We ran rev-vdW-DF2//r2SCAN+rVV10 on the reaction O-H* + HfCl4 → O-HfCl3* + HCl at a full inhibitor layer of butylphosphonic acid (bound by BuPO3H2 + OH* → PC4H10O3* + H2O; 0.7 per nm²) on model SiOCH: methylated a-SiO2, 2.8 Si-CH3 nm⁻², 1.4 OH nm⁻² (cell footprint 1.45 nm²) (remark: not checked against measurements; one patch of a glass that a learned potential made; the slab may have a lower form) and found that its transition-state energy (relative to the separated reactants) is 0.27 eV, its activation barrier (from the adsorbed state) is 1.71 eV, its shift of the transition-state energy by the inhibitor (inhibited less uninhibited surface, each at its best site) is 0.49 eV, its reaction energy (from the separated reactants to the adsorbed products) is 0.01 eV and its reaction energy (from the separated reactants to the separated products) is 0.31 eV.